formula  space group  system  functional  remark  result
NaAgTe  P4/nmm, #129  -  LDA  doubtful: the gap is so narrow that the bands may be inverted  electron effective mass 0.05 m₀
ZnCdHg4S2Te4  P3m1, #156  m/n superlattice, m = 2, n = 2  PET-MAD-S 1.6 (machine-learned potential)  -  ΔHf -0.32 eV/atom
MoSe2  -  2D sheet, parallel-stacked bilayer, Se on top of Se  HSE06@PBE  -  VBM depth below vacuum 5.42 eV
MnS2  -  2D sheet, bilayer, 180° twist, S on top of Mn  r2SCAN  -  maximum atom-resolved spin moment 2.933 μB
tausonite (SrTiO3)  -  -  GLLB-SC  doubtful  hole effective mass mh* harmonically averaged over directions 2.140 m₀
Ir4Pd3Au3  Pmmn, #59  m/n superlattice, m = 2, n = 2  PBE  -  density of electronic states g(E) within roughly 0.4 eV on either side of the Fermi level 1.241 states/eV per atom
ZrSSe  -  2D sheet, parallel-stacked bilayer, Se on top of Se  PET-MAD-S 1.6+D3(BJ) (machine-learned potential)  -  adhesion energy between the two layers 0.344 J/m2
Sb2SSeTe  -  2D sheet  r2SCAN+D3(BJ)  doubtful: it includes the strain energy of another functional's geometry  ΔHf -0.17 eV/atom
ZnHfO3  R-3c, #167  -  PBEsol  -  ΔHf -2.70 eV/atom
MoWSSe3  P3m1  1 + 1 superlattice  GFN1-xTB (tight binding)  -  V/N 18.7 Å³ per atom
SnZnSe2  -  2D sheet, parallel-stacked bilayer, Se on top of Se  PBE+D3  -  theoretical energy band gap 0.54 eV
TaMoW6  R-3m, #166  m/n superlattice, m = 1, n = 1  revPBE  -  density of electronic states g(E) within roughly 0.4 eV on either side of the Fermi level 0.435 states/eV per atom